## [TeO(C2O4)(OH)4]²⁻ dissolved in water, octahedral, singlet, ligand bound by 1 carboxyl O; ligand, in any protonation state: oxalate
B3LYP-D4/C-PCM with 12 explicit outer waters results
mean Te–O_carboxyl distance: 2.153 angstrom
average Te–O(oxo) bond length: 1.883 angstrom
average Te–O(hydroxide) bond length: 1.968 angstrom
number of solute–H···OH₂ hydrogen bonds to the outer waters: 3
nHB accepted from outer-shell waters: 11